Calculated properties

the aqueous cleavage of the Ge-Si bond of GeH2(SiH3)-SiH3 (a cluster model of SiGe) by acid hydrolysis with H3O⁺, 3 further explicit waters, etchant at 1 mol/L, direct path with no adduct / LC-ωPBE-D3(BJ)/SMD//B3LYP-D4 (remark: this method missed its lab check; ωB97M-V's barriers for Ge and SiGe are far above those from measured etch rates) / overall free-energy barrier ΔG‡ (25 °C, largest climb from the reactants or any earlier minimum): 210.9 kJ/mol / per-bond log10 TST rate (rate in s⁻¹) for 1 M etchant at T = 25 °C: -24.1
the aqueous cleavage of the Si-Si bond of Si(OH)F2-SiH3 (a cluster model of silicon) by HF, 3 further explicit waters, etchant at 1 mol/L, associative path / DLPNO-CCSD(T)/CBS//B3LYP-D4 plus ωB97M-V/SMD solvation (remark: this method missed its lab check) / overall free-energy barrier ΔG‡ (25 °C, largest climb from the reactants or any earlier minimum): 106.3 kJ/mol / per-bond log10 TST rate (rate in s⁻¹) for 1 M etchant at T = 25 °C: -5.8
acid-mediated hydrolysis of the silicon–fluorine bond by aqueous H3O⁺ on a halogen-etched silicon surface modeled as a SiH(SiH3)2–F cluster, 1 M etchant, 3 more waters treated explicitly, associative channel / ωB97M-V/SMD//B3LYP-D4 (remark: this method missed its lab check; probably too high, as the hydronium must stay beside the bond) / overall free-energy barrier ΔG‡ (25 °C, largest climb from the reactants or any earlier minimum): 87.1 kJ/mol / per-bond log10 TST rate (rate in s⁻¹) for 1 M etchant at T = 25 °C: -2.5 / dilute-limit log k at 25 °C (k = second-order Eyring rate constant per bond in M⁻¹ s⁻¹): -2.5
the aqueous cleavage of the Si-N bond of Si(OH)3-N(SiH3)2 (a cluster model of silicon nitride) by water (helped by NH3), 3 further explicit waters, etchant at 1 mol/L, an alternative to the lowest path found, associative path / ωB97M-V/C-PCM//B3LYP-D4 (remark: this method missed its lab check; ωB97M-V's Si-N barriers are far below those from measured etch rates) / overall free-energy barrier ΔG‡ (25 °C, largest climb from the reactants or any earlier minimum): 89.4 kJ/mol
the aqueous cleavage of the Ge-O bond of GeCl3-OGeH3 (a cluster model of GeO2) by water, 3 further explicit waters, in pure water, associative path / PBE0-D3(BJ)/SMD//B3LYP-D4 (remark: this method missed its lab check; the vibrations don't confirm a saddle) / overall free-energy barrier ΔG‡ (25 °C, largest climb from the reactants or any earlier minimum): 42.0 kJ/mol / log10 of the reaction rate per bond in 1/s from the Eyring equation for pure water at 25 °C: 5.4
splitting of [BF(OH)2-OH]⁻ at its B-O bond by HF with water as the solvent, dissociative mechanism, 3 additional explicit waters, etchant concentration 1 mol/L / DLPNO-CCSD(T)/CBS//B3LYP-D4 plus ωB97M-V/SMD solvation (remark: this method missed its lab check) / overall free-energy barrier ΔG‡ (25 °C, largest climb from the reactants or any earlier minimum): 36.5 kJ/mol / per-bond log10 TST rate (rate in s⁻¹) for 1 M etchant at T = 25 °C: 6.4
the aqueous cleavage of the Hf-O bond of Hf(OH)3-OHf(OH)3 (a cluster model of HfO2) by HCl, 3 further explicit waters, etchant at 1 mol/L, its parts already together, a path on which the metal first binds the new group / ωB97M-V/C-PCM//B3LYP-D4 (remark: this method missed its lab check; the metal has fewer neighbors than in many solids, so may react far more easily than its film; the metal may hold too few waters; ωB97M-V's barriers on metals are below measured ones; forms with a further bridge, which can be much lower, were left out) / overall free-energy barrier ΔG‡ (25 °C, largest climb from the reactants or any earlier minimum): 61.7 kJ/mol / log10(k_Eyring/s⁻¹) per bond at 25 °C with 1 mol/L pre-associated etchant: 2.0
HF-aided breaking of the Si-Si bond by H2O under aqueous conditions in silicon modeled as the cluster SiH2(SiH3)-SiH3, 3 extra explicit H2O, [etchant] = 1 M, direct route, no adduct / DLPNO-CCSD(T)/CBS//B3LYP-D4 plus ωB97M-V/SMD solvation (remark: this method missed its lab check) / overall free-energy barrier ΔG‡ (25 °C, largest climb from the reactants or any earlier minimum): 155.4 kJ/mol / per-bond log10 TST rate (rate in s⁻¹) for 1 M etchant at T = 25 °C: -14.4
the aqueous cleavage of the Si-Cl bond of SiH2(SiH3)-Cl (a cluster model of silicon after a halogen's etch) by water, 3 further explicit waters, in pure water, associative path / DLPNO-CCSD(T)/CBS//B3LYP-D4 plus ωB97M-V/SMD solvation (remark: this method missed its lab check; rough, as its top isn't a saddle) / overall free-energy barrier ΔG‡ (25 °C, largest climb from the reactants or any earlier minimum): 35.4 kJ/mol / log10 of the reaction rate per bond in 1/s from the Eyring equation for pure water at 25 °C: 6.6
Si-O bond breaking by OH⁻ in the water-solvated Si(OSiH3)2(CH3)-OSiH3 cluster model of a low-permittivity organosilicate, 1 M etchant, 3 more waters treated explicitly, associative channel / ωB97M-V/SMD//B3LYP-D4 (remark: this method missed its lab check) / overall free-energy barrier ΔG‡ (25 °C, largest climb from the reactants or any earlier minimum): 55.7 kJ/mol / per-bond log10 TST rate (rate in s⁻¹) for 1 M etchant at T = 25 °C: 3.0 / dilute-limit log k at 25 °C (k = second-order Eyring rate constant per bond in M⁻¹ s⁻¹): 3.0
aqueous Si-N acid hydrolysis of Si(NHSiH3)2(NH2)-NH2 (SiN cluster model) with H3O⁺, explicit solvation by 3 further H2O, 1 mol dm⁻³ etchant, associative mechanism as an alternative to the lowest route found / DLPNO-CCSD(T)/CBS//B3LYP-D4 plus ωB97M-V/SMD solvation (remark: this method missed its lab check; ωB97M-V's Si-N barriers are far below those from measured etch rates) / overall free-energy barrier ΔG‡ (25 °C, largest climb from the reactants or any earlier minimum): 23.7 kJ/mol
cleavage of the In–P bond by HBr in water for the In(OH)2(H2O)-PH2 cluster model of InP, explicit solvation by 3 extra waters, 1 molar etchant in preassociated form, bond from metal to entering group formed first / ωB97M-V/SMD//B3LYP-D4 (remark: this method missed its lab check; a lower path may exist; the metal has fewer neighbors than in many solids, so may react far more easily than its film; the metal may hold too few waters; ωB97M-V's barriers on metals are below measured ones) / overall free-energy barrier ΔG‡ (25 °C, largest climb from the reactants or any earlier minimum): 120.6 kJ/mol / log10(k_Eyring/s⁻¹) per bond at 25 °C with 1 mol/L pre-associated etchant: -8.3
aqueous hydrolysis of the Si-N bond of Si(NH2)3-NHSiH3 (Si3N4 cluster model) assisted by ethylenediamine (EDA), explicit solvation by 3 further H2O, 1 mol dm⁻³ etchant, associative mechanism as an alternative to the lowest route found / r2SCAN-D4/SMD//B3LYP-D4 (remark: this method missed its lab check; ωB97M-V's Si-N barriers are far below those from measured etch rates) / overall free-energy barrier ΔG‡ (25 °C, largest climb from the reactants or any earlier minimum): 54.7 kJ/mol
Si–C cleavage reaction of Si(OH)3-CH2SiH3 (a cluster modeling SiC or SiCO) with HF in water, 1 further explicit water, etchant at 1 mol/L, an alternative to the lowest path found, direct path with no adduct / DLPNO-CCSD(T)/CBS//B3LYP-D4 plus ωB97M-V/SMD solvation (remark: this method missed its lab check) / overall free-energy barrier ΔG‡ (25 °C, largest climb from the reactants or any earlier minimum): 189.0 kJ/mol
Si–Ge oxidation by H2O2(aq) in SiGe modeled as the SiH(GeH3)2-GeH3 cluster, oxidation by a one-step mechanism, 1 mol dm⁻³ etchant, 3 explicit water molecules added / LC-ωPBE-D3(BJ)/SMD//B3LYP-D4 (remark: this method missed its lab check; ωB97M-V's barriers for Ge and SiGe are far above those from measured etch rates) / overall free-energy barrier ΔG‡ (25 °C, largest climb from the reactants or any earlier minimum): 171.6 kJ/mol / per-bond log10 TST rate (rate in s⁻¹) for 1 M etchant at T = 25 °C: -17.3
aqueous reaction of H2SO4 with Si(NH2)3–NH2 (a molecular model of silicon nitride) to cleave the Si–N linkage, with 3 extra water molecules treated explicitly, 1 mol L⁻¹ preassembled etchant, via an associative pathway / LC-ωPBE-D3(BJ)/SMD//B3LYP-D4 (remark: this method missed its lab check; ωB97M-V's Si-N barriers are far below those from measured etch rates) / effective activation Gibbs energy at 25 °C (maximum rise above the lowest preceding minimum, reactants and off-path minima included): 48.6 kJ/mol / log10(k_Eyring/s⁻¹) per bond at 25 °C with 1 mol/L pre-associated etchant: 4.3
Ge–H bond oxidation in GeH(GeH3)2-H (Ge cluster model) by aqueous HO2⁻, no further explicit waters, etchant at 1 mol/L, one-step oxidation / r2SCAN-D4/SMD//B3LYP-D4 (remark: this method missed its lab check; B3LYP-D4 and ωB97M-V disagree, so the saddle may be misplaced; with so few waters the separated reactants lie too high, so the etchant seems too reactive; ωB97M-V's barriers for Ge and SiGe are far above those from measured etch rates) / overall free-energy barrier ΔG‡ (25 °C, largest climb from the reactants or any earlier minimum): 52.4 kJ/mol / per-bond log10 TST rate (rate in s⁻¹) for 1 M etchant at T = 25 °C: 3.6
Si-O bond breaking by H2O, with assistance from H2SO4, in the water-solvated SiF3-OSiH3 cluster model of SiO2, with 3 extra water molecules treated explicitly, 1 mol L⁻¹ preassembled etchant, via an associative pathway / LC-ωPBE-D3(BJ)/SMD//B3LYP-D4 (remark: this method missed its lab check) / overall free-energy barrier ΔG‡ (25 °C, largest climb from the reactants or any earlier minimum): 49.2 kJ/mol / log10(k_Eyring/s⁻¹) per bond at 25 °C with 1 mol/L pre-associated etchant: 4.2
aqueous cleavage of the Si-O bond of Si(OH)2-O in the ring Si(OH)2O(SiH2O) (a cluster model of strained SiO2) by F⁻, 1 M etchant, 3 more waters treated explicitly, associative channel / ωB97M-V/SMD//B3LYP-D4 (remark: this method missed its lab check) / overall free-energy barrier ΔG‡ (25 °C, largest climb from the reactants or any earlier minimum): 23.4 kJ/mol / per-bond log10 TST rate (rate in s⁻¹) for 1 M etchant at T = 25 °C: 8.7 / dilute-limit log k at 25 °C (k = second-order Eyring rate constant per bond in M⁻¹ s⁻¹): 8.7
cleavage of the In–N bond by HBr in water for the InCl2(H2O)-NH2 cluster model of InN, explicit solvation by 3 extra waters, 1 molar etchant in preassociated form, bond from metal to entering group formed first / PBE0-D3(BJ)/SMD//B3LYP-D4 (remark: this method missed its lab check; the metal has fewer neighbors than in many solids, so may react far more easily than its film; the metal may hold too few waters; ωB97M-V's barriers on metals are below measured ones) / overall free-energy barrier ΔG‡ (25 °C, largest climb from the reactants or any earlier minimum): 49.9 kJ/mol / log10(k_Eyring/s⁻¹) per bond at 25 °C with 1 mol/L pre-associated etchant: 4.0
aqueous reaction between the HF2⁻ anion and SiH(SiH3)2-H (a cluster analogue of silicon) that breaks the Si–H bond, 1 further explicit water, etchant at 1 mol/L, associative path / ωB97M-V/C-PCM//B3LYP-D4 (remark: this method missed its lab check; B3LYP-D4 and ωB97M-V disagree, so the saddle may be misplaced; with so few waters the separated reactants lie too high, so the etchant seems too reactive) / overall free-energy barrier ΔG‡ (25 °C, largest climb from the reactants or any earlier minimum): 87.1 kJ/mol / per-bond log10 TST rate (rate in s⁻¹) for 1 M etchant at T = 25 °C: -2.5
cleavage of the Ta–O bond by H3PO4 in water for the TaO(OH)2-OTaO(OH)2 cluster model of Ta2O5, plus 3 explicit H2O, etchant conc. 1 M, route beginning with attachment of the incoming group to the metal / ωB97M-V/SMD//B3LYP-D4 (remark: this method missed its lab check; the metal has fewer neighbors than in many solids, so may react far more easily than its film; the metal may hold too few waters; ωB97M-V's barriers on metals are below measured ones; forms with a further bridge, which can be much lower, were left out) / effective activation Gibbs energy at 25 °C (maximum rise above the lowest preceding minimum, reactants and off-path minima included): 56.7 kJ/mol / per-bond log10 TST rate (rate in s⁻¹) for 1 M etchant at T = 25 °C: 2.9
aqueous cleavage of the Si-Sb bond of SiH2(OH)-SbH2 (a cluster model of antimony-doped silicon) by F⁻, 1 M etchant, 3 more waters treated explicitly, associative channel / DLPNO-CCSD(T)/CBS//B3LYP-D4 plus ωB97M-V/SMD solvation (remark: this method missed its lab check) / overall free-energy barrier ΔG‡ (25 °C, largest climb from the reactants or any earlier minimum): 47.8 kJ/mol / per-bond log10 TST rate (rate in s⁻¹) for 1 M etchant at T = 25 °C: 4.4
the aqueous cleavage of the Si-Si bond of SiH3-SiH3 (a cluster model of silicon) by acid hydrolysis with H3O⁺, 3 further explicit waters, etchant at 1 mol/L, direct path with no adduct / DLPNO-CCSD(T)/CBS//B3LYP-D4 plus ωB97M-V/SMD solvation (remark: this method missed its lab check; probably too high, as the hydronium must stay beside the bond) / overall free-energy barrier ΔG‡ (25 °C, largest climb from the reactants or any earlier minimum): 184.8 kJ/mol / per-bond log10 TST rate (rate in s⁻¹) for 1 M etchant at T = 25 °C: -19.6